Within r2SCAN+rVV10, the reaction CoCp(CO)2 → Co(C5H5)(CO)* + CO* (dissociative adsorption) on Mo(110) clean surface (periodic surface cell, 1.12 nm²) is found to have a Co-C distance at the transition state (a bond that the reaction breaks) of 2.31 Å and a lower bound on the transition state's imaginary frequency of 137 cm-1.